Calculated properties

With r2SCAN+D3(BJ), we obtain for ordered Sn0.5Ge0.5Se2 (#164) (+2% biaxial strain in the (0001) plane) an E(ε) − E(0) of 8.071 meV per atom and a half-trace of the in-plane stress tensor (compression negative) of 2.567 GPa. With LAK, we obtain for ordered W0.5Mo0.5 (#65) (+1.5% biaxial strain in the (010) plane, other dimensions held) (remark: doubtful) an E(ε) − E(0) of 13.54 meV per atom. Calculations on ordered Mg0.4Zn0.6O (#160) (+2.4% biaxial strain in the (0001) plane, other dimensions held) with PET-OMat-S (machine-learned potential) yield an E(ε) − E(0) of 12.36 meV per atom and a half-trace of the in-plane stress tensor (compression negative) of 6.369 GPa. With GFN1-xTB (tight binding), we obtain for Si7C (P3m1) (+1.6% uniaxial strain along [11-20]) an E(ε) − E(0) of 0.867 meV per atom and a stress along the uniaxial loading direction (positive for tension) of 1.368 GPa. With LDA, we obtain for Sn2GeSe3 (#164) (+3% biaxial strain in the (10-10) plane) an E(ε) − E(0) of 12.81 meV per atom and a half-trace of the in-plane stress tensor (compression negative) of 2.781 GPa. With PET-OMAD-S (machine-learned potential), we obtain for CuPt-type In0.5Ga0.5P (+2% biaxial strain in the (0001) plane) an E(ε) − E(0) of 8.077 meV per atom and a half-trace of the in-plane stress tensor (compression negative) of 2.759 GPa. With MACE-MPA-0 (machine-learned potential), we obtain for InGa5P3As3 (#6) (-3% uniaxial strain along [100]) an E(ε) − E(0) of 6.482 meV per atom and a stress along the uniaxial loading direction (positive for tension) of -2.954 GPa. Calculations on Li4Na2HgPb (#123) (+1.6% biaxial strain in the (001) plane, other dimensions held) with PET-OMAD-S (machine-learned potential) yield an E(ε) − E(0) of 1.416 meV per atom and a half-trace of the in-plane stress tensor (compression negative) of 0.688 GPa. Calculations on PbSbAsO6 (#163) (+2.4% biaxial strain in the (0001) plane, other dimensions held) with GGA-PBEsol (remark: doubtful) yield an E(ε) − E(0) of 16.20 meV per atom. With GGA-PBE, we obtain for ordered HgS0.75Te0.25 (#121) (-1.2% biaxial strain in the (001) plane) an E(ε) − E(0) of 0.889 meV per atom and a half-trace of the in-plane stress tensor (compression negative) of -0.424 GPa. With MACE-MPA-0+D3(BJ) (machine-learned potential), we obtain for LuScTa2O8 (#3) (-3% uniaxial strain along [001]) an E(ε) − E(0) of 7.069 meV per atom and a stress along the uniaxial loading direction (positive for tension) of -6.184 GPa. Calculations on wurtzite Si0.5Ge0.5 (-0.8% biaxial strain in the (0001) plane) with GGA-PBE yield an E(ε) − E(0) of 1.672 meV per atom and a half-trace of the in-plane stress tensor (compression negative) of -1.532 GPa. Calculations on InGaN2 (P3m1) (+1.5% biaxial strain in the (10-10) plane) with GGA-PBE yield an E(ε) − E(0) of 5.040 meV per atom and a half-trace of the in-plane stress tensor (compression negative) of 3.940 GPa. With GGA-PBE, we obtain for TiSn3O8 (#71) (-1.5% uniaxial strain along [100]) an E(ε) − E(0) of 2.599 meV per atom and a stress along the uniaxial loading direction (positive for tension) of -4.636 GPa. With MACE-MPA-0+D3(BJ) (machine-learned potential), we obtain for Na4Cl3Br (I4/mmm) (+0.75% biaxial strain in the (100) plane) an E(ε) − E(0) of 0.463 meV per atom and a half-trace of the in-plane stress tensor (compression negative) of 0.422 GPa. With PBE+D3(BJ), we obtain for TiSnS3Se (#156) (-3% biaxial strain in the (0001) plane) an E(ε) − E(0) of 21.05 meV per atom and a half-trace of the in-plane stress tensor (compression negative) of -5.334 GPa.